Crystal & Space group & System & Method & Defect formation enthalpy at mid-gap E$_{F}$ under the growth conditions most favourable to the defect [eV] \\
\hline
trigonal SrCa$_{2}$PSI & #156 & substitutional Rb impurity at the Sr site & the study of a defect (r2SCAN, against HSE06's band edges) & 0.75 \\